Computed values

GaBAs2 (space group P-4m2), on the lattice of GaBP2 / DFT (r2SCAN) / C33 280.2 GPa / C44 99.26 GPa / VRH Poisson's ratio 0.291 / longitudinal wave speed cL in a polycrystal 6.796 km s⁻¹ / transverse acoustic velocity vT in polycrystalline form 3.690 km s⁻¹ / elastic-constant Debye temperature TD 490.1 K
S1 Se1 Si1 (space group P3m1, no. 156) / PBE+D3(BJ) / C33 37.27 GPa / C44 12.22 GPa